We ran PBEsol on an uncharged 180° domain wall in an SnS-type monolayer of SnS (at +4% strain along the armchair axis with the other axis held, started between two rows, two walls per 10 cells) (remark: not checked against measurements; the wall may be at a saddle, and functionals differ widely) and found that its domain wall energy (negative if stripe domains are favored) is 23.75 meV/Å, its wall width (from the steepest gradient between rows) is 8.3 Å and its maximum polar displacement between domain walls normalized to the single-domain value is 0.96.
When an uncharged 180° domain wall in an NbOI2-type monolayer of NbOI2 (at +2% strain along the metal-oxygen chain axis with the other axis held, started between two pairs of chains, two walls per 2 cells) is calculated with PBEsol (remark: not checked against measurements; the wall may be at a saddle, and functionals differ widely), the domain wall energy (negative if stripe domains are favored) is 0.07 meV/Å and the maximum polar displacement between domain walls normalized to the single-domain value is 0.99.
We ran r2SCAN+rVV10 on an uncharged 180° domain wall in a CuInP2S6-type monolayer of CuInP2S6 (at -2% biaxial strain, started between two rows of mobile ions, two walls per 4 cells) (remark: not checked against measurements; the wall may be at a saddle, and functionals differ widely) and found that its domain wall energy (negative if stripe domains are favored) is -9.14 meV/Å, its wall width (from the steepest gradient between rows) is 5.1 Å and its maximum polar displacement between domain walls normalized to the single-domain value is 1.01.
We ran r2SCAN+rVV10 on an uncharged 180° domain wall in an NbOI2-type monolayer of NbOBr2 (at +4% strain along the metal-oxygen chain axis with the other axis held, started within a pair of chains, two walls per 2 cells) (remark: not checked against measurements; the wall may be at a saddle, and functionals differ widely) and found that its domain wall energy (negative if stripe domains are favored) is 2.81 meV/Å and its maximum polar displacement between domain walls normalized to the single-domain value is 0.99.